Q: What does DFT-r2SCAN give for orthorhombic Co3 Ni2 Ru5 (space group Amm2) (Amm2 ordering, 40% unlike pairs) (remark: doubtful: it includes the strain energy of another functional's geometry)?
A: The ΔE relative to the Amm2 ordered structure (60% unlike pairs) is -20.43 meV atom⁻¹.